HSE06@PBE predicts that zinc metasilicate (ZnSiO$_{3}$) (#72) has a theoretical energy band gap of 5.40 eV.

PBE predicts that PtTiSiGe (#26) has a theoretical energy band gap of 0.00 eV.

LDA predicts that VHf$_{2}$S$_{6}$ (#12) (biaxially strained by +3.6% in the (010) plane) has a theoretical energy band gap of 0.00 eV.

PBEsol predicts that Zr$_{2}$PbBaO$_{6}$ (#123) has a theoretical energy band gap of 3.28 eV.

AM05 gives SnMn$_{3}$ (#194) (FM state) a theoretical energy band gap of 0.00 eV.

PBEsol predicts that Ti2TaNbSi8 (Cm) (-1% uniaxial strain along [001]) has a theoretical energy band gap of 0.00 eV.

PBE0@PBE predicts that ordered InSe$_{0.5}$S$_{0.5}$ (#187) (under 1.5 GPa) has a theoretical energy band gap of 1.80 eV.

PBE+D3 predicts that beta-Si3N4 (P63/m) (+3% biaxial strain in the (11-20) plane) has a theoretical energy band gap of 3.73 eV. Experimentally, unstrained Si3N4 (amorphous) has a band gap of 5.0 eV (298 K).